Computed values

Compound; Space group; Case; Method; Remark; Result
BaMgO2; Cmcm; Cr substituting for Mg (CrMg); r²SCAN with HSE06 band edges; -; "(+/0) thermodynamic transition level above the valence band edge 3.54 eV; (+/0) thermodynamic transition level below the conduction band edge 1.15 eV; (0/−) thermodynamic transition level above the valence band edge 4.00 eV; (0/−) thermodynamic transition level below the conduction band edge 0.68 eV"
Li2Mg2(SO4)3; Pbcn; O vacancy, site 8d at 0.18 0.17 0.74; DD-RSH-CAM; further charges may be stable; "(2+/0) thermodynamic transition level above the valence band edge 3.91 eV; (2+/0) thermodynamic transition level below the conduction band edge 7.14 eV"
Sc2CF2; P-3m1; C on F's site; DD-RSH-CAM; -; "(3+/2+) thermodynamic transition level above the valence band edge 1.13 eV; (3+/2+) thermodynamic transition level below the conduction band edge 1.07 eV; (2+/+) thermodynamic transition level above the valence band edge 1.22 eV; (2+/+) thermodynamic transition level below the conduction band edge 0.99 eV"
BaCu2O2; I41/amd; Cu vacancy; HSE06; further charges may be stable; "(0/−) thermodynamic transition level above the valence band edge 0.48 eV; (0/−) thermodynamic transition level below the conduction band edge 2.10 eV"